Relaxed structures from a DFT study of O on P's site at the P core of the Lomer edge dislocation in GaP (F-43m)

They can include metastable forms and reference structures, such as a clean host or a free molecule. Learned potentials proposed many of the starting structures, and made any amorphous part.

The defect in the dipole's cell (Ga280OP279, charge +1), relaxed in r2SCAN:
560
Lattice="19.1433 -19.3605 -1.9294 19.1434 19.3605 1.9258 0 0 15.4207" pbc="T T T"
Ga 19.166 -17.302 -0.002
P 17.366 -15.864 -0.003
P 21.184 -15.92 -0.004
Ga 19.638 -11.779 0.009
Ga 23.539 -11.844 -0.011
Ga 15.95 -11.608 0.032
Ga 12.154 -11.499 0
P 25.509 -10.466 -0.009
P 21.604 -10.424 -0.043
P 10.211 -10.252 0
P 14.087 -10.246 0
P 17.884 -10.241 0.05
Ga 8.286 -6.414 -0.001
Ga 12.102 -6.412 -0.003
Ga 15.834 -6.288 -0.009
Ga 23.437 -6.209 -0.02
Ga 27.377 -6.129 -0.007
Ga 31.323 -6.13 -0.004
P 10.194 -5.156 -0.001
P 6.452 -5.022 -0.001
P 13.926 -5.009 -0.005
P 17.631 -4.84 0.027
P 25.343 -4.778 0.001
P 33.344 -4.772 -0.003
P 29.346 -4.659 -0.003
Ga 8.988 -1.188 -0.003
Ga 11.409 -1.184 -0.003
Ga 5.319 -0.79 -0.001
Ga 15.08 -0.783 -0.006
Ga 1.465 -0.714 -0.001
Ga 18.94 -0.714 0.001
Ga 22.823 -0.673 -0.003
Ga 35.867 -0.668 -0.004
Ga 26.781 -0.574 -0.003
Ga 31.918 -0.573 -0.003
P 21.413 -4.9 0.061
Ga 19.505 -6.287 0.207
P 18.785 -18.646 1.926
Ga 21.4 -14.563 1.925
Ga 17.579 -14.51 1.926
P 23.416 -13.215 1.925
P 19.546 -13.147 1.925
P 15.854 -12.972 1.926
Ga 21.936 -9.266 1.925
Ga 25.529 -9.053 1.925
Ga 10.212 -8.961 1.927
Ga 14.081 -8.961 1.926
Ga 17.944 -8.764 1.926
P 8.275 -7.704 1.927
P 12.15 -7.698 1.926
P 15.949 -7.583 1.926
P 23.551 -7.603 1.925
P 27.425 -7.565 1.925
O 19.331 -7.325 1.926
Ga 10.196 -3.877 1.926
Ga 6.57 -3.714 1.926
Ga 13.819 -3.707 1.926
Ga 17.428 -3.456 1.926
Ga 21.281 -3.443 1.926
Ga 25.216 -3.371 1.925
Ga 33.476 -3.374 1.924
Ga 29.348 -3.225 1.925
P 8.442 -2.423 1.926
P 11.948 -2.421 1.927
P 4.912 -2.126 1.927
P 15.471 -2.113 1.926
P 19.273 -2.069 1.926
P 23.139 -2.035 1.925
P 35.553 -2.032 1.924
P 27.147 -1.931 1.925
P 31.546 -1.927 1.924
Ga 7.862 1.828 1.926
Ga 12.558 1.832 1.926
Ga 3.886 2.01 1.926
Ga 16.53 2.011 1.925
Ga 20.388 2.058 1.925
Ga 24.173 2.113 1.925
Ga 34.525 2.122 1.924
Ga 27.705 2.575 1.925
Ga 31.008 2.584 1.926
P 10.21 2.981 1.926
P 5.992 3.328 1.924
P 14.428 3.327 1.926
P 18.375 3.437 1.926
P 22.194 3.488 1.926
P 25.758 3.764 1.925
P 32.953 3.785 1.927
P 29.353 4.124 1.925
Ga 8.29 7.402 1.925
Ga 12.157 7.408 1.926
Ga 16.071 7.551 1.926
Ga 19.905 7.585 1.926
Ga 23.652 7.687 1.925
Ga 27.414 7.854 1.926
P 10.216 8.877 1.925
P 14.071 8.9 1.926
P 17.968 8.969 1.926
P 21.74 9.021 1.925
P 25.482 9.099 1.925
Ga 16.107 13.15 1.926
Ga 19.963 13.138 1.925
Ga 23.681 13.05 1.925
P 18.086 14.533 1.925
P 21.896 14.521 1.925
Ga 19.504 -6.287 3.644
Ga 19.638 -11.778 3.842
Ga 15.95 -11.607 3.82
P 17.884 -10.241 3.802
P 21.413 -4.901 3.79
P 17.631 -4.84 3.825
P 25.343 -4.778 3.848
Ga 19.166 -17.302 3.853
P 17.366 -15.864 3.854
P 21.184 -15.92 3.854
Ga 23.539 -11.843 3.861
Ga 12.153 -11.499 3.853
P 25.509 -10.466 3.859
P 21.604 -10.423 3.893
P 10.21 -10.253 3.854
P 14.087 -10.246 3.853
Ga 8.286 -6.413 3.854
Ga 12.102 -6.411 3.855
Ga 15.835 -6.288 3.861
Ga 23.436 -6.209 3.87
Ga 27.377 -6.129 3.856
Ga 31.323 -6.13 3.853
P 10.194 -5.156 3.854
P 6.452 -5.021 3.854
P 13.927 -5.009 3.857
P 33.344 -4.772 3.852
P 29.346 -4.66 3.852
Ga 8.989 -1.188 3.855
Ga 11.409 -1.183 3.856
Ga 5.32 -0.791 3.855
Ga 15.08 -0.783 3.858
Ga 1.465 -0.715 3.855
Ga 18.94 -0.714 3.85
Ga 22.823 -0.674 3.854
Ga 35.867 -0.67 3.852
Ga 26.781 -0.575 3.852
Ga 31.917 -0.574 3.852
P 7.421 0.518 3.855
P 12.983 0.517 3.855
P 3.516 0.668 3.855
P 16.892 0.664 3.853
P 20.767 0.709 3.852
P 24.653 0.777 3.854
P 34.044 0.789 3.851
P 28.236 1.293 3.852
P 30.477 1.3 3.852
Ga 10.219 4.443 3.855
Ga 6.167 4.7 3.855
Ga 14.27 4.71 3.854
Ga 18.165 4.804 3.854
Ga 21.977 4.849 3.854
Ga 25.66 5.088 3.853
Ga 33.053 5.111 3.852
Ga 29.355 5.372 3.852
P 8.257 5.962 3.854
P 12.173 5.964 3.854
P 16.156 6.155 3.854
P 20.018 6.217 3.853
P 23.724 6.362 3.853
P 27.419 6.57 3.853
P 31.288 6.58 3.852
Ga 10.219 10.317 3.854
Ga 14.078 10.33 3.854
Ga 17.962 10.359 3.854
Ga 21.736 10.362 3.853
Ga 25.491 10.392 3.853
P 16.028 11.745 3.854
P 23.611 11.735 3.853
P 12.142 11.794 3.854
P 19.868 11.768 3.853
Ga 18.269 15.908 3.853
Ga 22.088 15.877 3.853
P 20.269 17.297 3.853
P 19.68 -7.584 5.675
P 18.785 -18.644 5.782
Ga 21.392 -14.551 5.777
Ga 17.579 -14.498 5.778
P 23.41 -13.209 5.793
P 19.542 -13.128 5.778
P 15.862 -12.951 5.755
Ga 10.201 -8.963 5.782
Ga 14.063 -8.958 5.784
Ga 17.823 -8.99 5.784
Ga 21.598 -8.971 5.788
Ga 25.497 -9.028 5.786
P 8.268 -7.703 5.782
P 12.135 -7.701 5.782
P 15.944 -7.618 5.778
P 23.538 -7.615 5.784
P 27.422 -7.566 5.781
Ga 10.2 -3.878 5.782
Ga 6.572 -3.714 5.782
Ga 13.824 -3.708 5.788
Ga 17.464 -3.49 5.776
Ga 21.247 -3.5 5.75
Ga 25.214 -3.377 5.777
Ga 33.476 -3.373 5.78
Ga 29.348 -3.226 5.78
P 8.445 -2.424 5.783
P 11.953 -2.421 5.784
P 4.913 -2.126 5.783
P 15.494 -2.135 5.776
P 19.28 -2.075 5.772
P 23.115 -2.072 5.759
P 35.554 -2.032 5.779
P 27.144 -1.933 5.777
P 31.546 -1.927 5.779
Ga 7.862 1.828 5.784
Ga 12.559 1.83 5.784
Ga 3.886 2.01 5.784
Ga 16.532 2.01 5.782
Ga 20.389 2.055 5.781
Ga 24.173 2.112 5.781
Ga 34.525 2.122 5.779
Ga 27.705 2.574 5.78
Ga 31.007 2.584 5.779
P 10.211 2.98 5.784
P 5.992 3.328 5.785
P 14.429 3.326 5.782
P 18.376 3.436 5.782
P 22.193 3.486 5.781
P 25.758 3.764 5.781
P 32.952 3.785 5.777
P 29.353 4.124 5.779
Ga 8.29 7.402 5.784
Ga 12.157 7.408 5.782
Ga 16.071 7.551 5.782
Ga 19.905 7.585 5.781
Ga 23.652 7.687 5.781
Ga 27.413 7.853 5.78
P 10.216 8.877 5.783
P 14.071 8.9 5.782
P 17.968 8.969 5.782
P 21.74 9.021 5.781
P 25.482 9.098 5.781
Ga 16.107 13.15 5.782
Ga 19.963 13.138 5.781
Ga 23.682 13.051 5.78
P 18.086 14.533 5.781
P 21.896 14.521 5.781
Ga 19.165 -17.296 7.707
P 17.365 -15.856 7.706
P 21.181 -15.912 7.707
Ga 19.653 -11.763 7.709
Ga 23.494 -11.795 7.71
Ga 15.908 -11.658 7.706
Ga 12.143 -11.501 7.709
P 25.496 -10.457 7.71
P 21.588 -10.377 7.704
P 10.203 -10.254 7.709
P 14.075 -10.254 7.708
P 17.821 -10.324 7.709
Ga 8.289 -6.413 7.709
Ga 12.11 -6.412 7.71
Ga 15.861 -6.308 7.708
Ga 19.585 -6.221 7.665
Ga 23.453 -6.206 7.712
Ga 27.382 -6.126 7.709
Ga 31.325 -6.128 7.708
P 10.2 -5.157 7.709
P 6.454 -5.022 7.71
P 13.947 -5.023 7.709
P 17.653 -4.846 7.701
P 21.464 -4.84 7.699
P 25.356 -4.773 7.707
P 33.346 -4.771 7.708
P 29.351 -4.657 7.708
Ga 8.991 -1.187 7.711
Ga 11.412 -1.185 7.712
Ga 5.32 -0.79 7.711
Ga 15.092 -0.797 7.708
Ga 1.465 -0.714 7.711
Ga 18.944 -0.723 7.706
Ga 22.816 -0.697 7.697
Ga 35.868 -0.668 7.707
Ga 26.78 -0.578 7.705
Ga 31.918 -0.573 7.707
P 7.421 0.517 7.711
P 12.991 0.51 7.709
P 3.516 0.668 7.711
P 16.896 0.659 7.707
P 20.768 0.701 7.705
P 24.645 0.762 7.701
P 34.044 0.791 7.707
P 28.235 1.292 7.706
P 30.477 1.3 7.706
Ga 10.217 4.444 7.711
Ga 6.162 4.707 7.713
Ga 14.27 4.71 7.71
Ga 18.165 4.803 7.71
Ga 21.977 4.847 7.709
Ga 25.66 5.085 7.71
Ga 33.063 5.122 7.694
Ga 29.356 5.371 7.706
P 8.254 5.965 7.713
P 12.172 5.965 7.71
P 16.156 6.155 7.709
P 20.018 6.216 7.709
P 23.724 6.36 7.709
P 27.418 6.568 7.708
P 31.288 6.58 7.705
Ga 10.215 10.323 7.711
Ga 14.078 10.332 7.709
Ga 17.961 10.359 7.709
Ga 21.734 10.362 7.708
Ga 25.486 10.392 7.708
P 16.028 11.746 7.709
P 23.608 11.736 7.708
P 12.143 11.794 7.71
P 19.867 11.769 7.709
Ga 18.27 15.908 7.709
Ga 22.089 15.877 7.709
P 20.27 17.297 7.709
P 18.784 -18.64 9.636
Ga 17.582 -14.499 9.636
Ga 21.395 -14.547 9.635
P 23.403 -13.193 9.635
P 19.543 -13.13 9.636
P 15.839 -12.982 9.636
Ga 10.2 -8.963 9.637
Ga 14.061 -8.963 9.636
Ga 17.82 -8.985 9.636
Ga 21.592 -8.987 9.635
Ga 25.49 -9.022 9.635
P 8.268 -7.703 9.637
P 12.135 -7.702 9.636
P 15.941 -7.621 9.636
P 19.684 -7.58 9.636
P 23.531 -7.614 9.635
P 27.421 -7.564 9.635
Ga 10.202 -3.879 9.637
Ga 6.572 -3.714 9.637
Ga 13.83 -3.715 9.637
Ga 17.465 -3.489 9.636
Ga 21.274 -3.464 9.636
Ga 25.223 -3.373 9.635
Ga 33.477 -3.372 9.635
Ga 29.351 -3.223 9.635
P 8.446 -2.426 9.637
P 11.958 -2.426 9.637
P 4.913 -2.126 9.638
P 15.496 -2.136 9.636
P 19.282 -2.073 9.636
P 23.136 -2.049 9.635
P 35.554 -2.029 9.635
P 27.151 -1.929 9.635
P 31.548 -1.925 9.636
Ga 7.86 1.831 9.638
Ga 12.564 1.827 9.637
Ga 3.882 2.015 9.637
Ga 16.533 2.006 9.636
Ga 20.39 2.048 9.636
Ga 24.168 2.097 9.635
Ga 34.525 2.128 9.633
Ga 27.706 2.572 9.634
Ga 31.01 2.588 9.63
P 10.21 2.98 9.638
P 5.988 3.331 9.64
P 14.43 3.325 9.637
P 18.377 3.433 9.636
P 22.193 3.481 9.636
P 25.754 3.753 9.635
P 32.954 3.792 9.625
P 29.351 4.124 9.634
Ga 8.276 7.412 9.638
Ga 12.152 7.411 9.637
Ga 16.069 7.552 9.636
Ga 19.904 7.585 9.636
Ga 23.649 7.687 9.635
Ga 27.409 7.852 9.635
P 10.211 8.879 9.637
P 14.069 8.9 9.637
P 17.967 8.969 9.636
P 21.738 9.021 9.636
P 25.478 9.098 9.635
Ga 19.964 13.138 9.636
Ga 23.683 13.051 9.636
Ga 16.109 13.15 9.637
P 18.087 14.534 9.637
P 21.897 14.521 9.636
Ga 19.166 -17.296 11.565
P 17.365 -15.856 11.565
P 21.181 -15.912 11.564
Ga 19.653 -11.763 11.563
Ga 23.494 -11.795 11.561
Ga 15.908 -11.658 11.567
Ga 12.143 -11.501 11.564
P 25.496 -10.457 11.561
P 21.588 -10.377 11.567
P 10.202 -10.255 11.563
P 14.075 -10.254 11.564
P 17.821 -10.325 11.564
Ga 8.289 -6.413 11.565
Ga 12.111 -6.412 11.563
Ga 15.861 -6.308 11.565
Ga 19.585 -6.221 11.607
Ga 23.453 -6.206 11.558
Ga 27.383 -6.126 11.561
Ga 31.325 -6.128 11.562
P 10.2 -5.158 11.564
P 6.454 -5.022 11.565
P 13.947 -5.023 11.564
P 17.653 -4.846 11.571
P 21.464 -4.84 11.572
P 25.356 -4.772 11.564
P 33.346 -4.771 11.563
P 29.351 -4.657 11.563
Ga 8.991 -1.187 11.563
Ga 11.411 -1.185 11.562
Ga 5.318 -0.788 11.565
Ga 15.092 -0.797 11.565
Ga 1.464 -0.711 11.565
Ga 18.944 -0.723 11.566
Ga 22.817 -0.697 11.574
Ga 35.867 -0.664 11.562
Ga 26.783 -0.576 11.565
Ga 31.919 -0.57 11.563
P 7.42 0.517 11.564
P 12.991 0.51 11.565
P 3.514 0.671 11.565
P 16.897 0.659 11.565
P 20.769 0.701 11.566
P 24.646 0.763 11.57
P 34.044 0.796 11.562
P 28.24 1.294 11.564
P 30.483 1.307 11.563
Ga 10.213 4.447 11.563
Ga 6.152 4.719 11.565
Ga 14.269 4.71 11.563
Ga 18.164 4.803 11.563
Ga 21.975 4.846 11.562
Ga 25.657 5.083 11.56
Ga 33.046 5.102 11.562
Ga 29.351 5.37 11.562
P 8.25 5.968 11.564
P 12.171 5.966 11.564
P 16.155 6.155 11.564
P 20.017 6.216 11.563
P 23.722 6.359 11.562
P 27.414 6.567 11.561
P 31.284 6.577 11.562
Ga 10.213 10.325 11.564
Ga 14.077 10.332 11.564
Ga 17.961 10.359 11.564
Ga 21.733 10.362 11.563
Ga 25.486 10.392 11.563
P 16.028 11.746 11.564
P 23.608 11.735 11.563
P 12.143 11.795 11.564
P 19.867 11.769 11.564
Ga 18.27 15.909 11.564
Ga 22.089 15.878 11.564
P 20.269 17.299 11.564
P 18.785 -18.644 13.49
Ga 21.392 -14.551 13.494
Ga 17.58 -14.498 13.494
P 23.41 -13.209 13.478
P 19.542 -13.128 13.493
P 15.862 -12.951 13.518
Ga 10.201 -8.964 13.491
Ga 14.063 -8.958 13.489
Ga 17.823 -8.99 13.489
Ga 21.598 -8.972 13.482
Ga 25.497 -9.028 13.485
P 8.268 -7.704 13.492
P 12.134 -7.702 13.491
P 15.944 -7.619 13.495
P 23.538 -7.615 13.486
P 27.422 -7.566 13.489
Ga 10.2 -3.878 13.491
Ga 6.571 -3.714 13.491
Ga 13.824 -3.708 13.485
Ga 17.464 -3.49 13.496
Ga 21.248 -3.5 13.521
Ga 25.214 -3.376 13.493
Ga 33.476 -3.372 13.49
Ga 29.348 -3.225 13.49
P 8.445 -2.425 13.49
P 11.953 -2.421 13.49
P 4.912 -2.126 13.492
P 15.495 -2.135 13.497
P 19.28 -2.075 13.5
P 23.115 -2.072 13.511
P 35.554 -2.03 13.489
P 27.145 -1.932 13.493
P 31.546 -1.926 13.49
Ga 7.859 1.831 13.491
Ga 12.558 1.831 13.489
Ga 3.882 2.016 13.493
Ga 16.531 2.01 13.49
Ga 20.389 2.055 13.491
Ga 24.174 2.113 13.49
Ga 34.526 2.128 13.491
Ga 27.706 2.575 13.491
Ga 31.011 2.589 13.495
P 10.209 2.982 13.49
P 5.988 3.332 13.489
P 14.428 3.327 13.491
P 18.376 3.436 13.491
P 22.194 3.486 13.491
P 25.759 3.763 13.49
P 32.955 3.793 13.5
P 29.353 4.126 13.492
Ga 8.276 7.412 13.491
Ga 12.152 7.411 13.491
Ga 16.069 7.551 13.491
Ga 19.904 7.585 13.49
Ga 23.649 7.686 13.489
Ga 27.408 7.85 13.489
P 10.211 8.879 13.491
P 14.069 8.9 13.491
P 17.967 8.969 13.491
P 21.738 9.021 13.49
P 25.478 9.098 13.49
Ga 19.964 13.138 13.491
Ga 23.683 13.05 13.491
Ga 16.108 13.15 13.492
P 18.087 14.534 13.491
P 21.897 14.521 13.491
P 19.68 -7.584 13.596
P 7.42 0.518 15.418
P 12.983 0.517 15.417
P 3.515 0.668 15.419
P 16.892 0.664 15.418
P 20.767 0.709 15.419
P 24.653 0.777 15.417
P 34.044 0.791 15.417
P 28.236 1.294 15.418
P 30.478 1.301 15.419
Ga 10.216 4.445 15.418
Ga 6.162 4.707 15.417
Ga 14.269 4.71 15.418
Ga 18.165 4.804 15.418
Ga 21.977 4.849 15.418
Ga 25.661 5.088 15.418
Ga 33.063 5.122 15.431
Ga 29.356 5.372 15.419
P 8.254 5.965 15.417
P 12.172 5.965 15.418
P 16.155 6.155 15.419
P 20.018 6.217 15.419
P 23.724 6.362 15.418
P 27.419 6.57 15.419
P 31.289 6.581 15.419
Ga 10.215 10.323 15.418
Ga 14.078 10.331 15.419
Ga 17.961 10.359 15.419
Ga 21.734 10.361 15.418
Ga 25.486 10.391 15.418
P 16.028 11.745 15.419
P 23.608 11.735 15.418
P 12.143 11.794 15.419
P 19.867 11.768 15.419
Ga 18.269 15.909 15.419
Ga 22.088 15.878 15.418
P 20.269 17.298 15.418
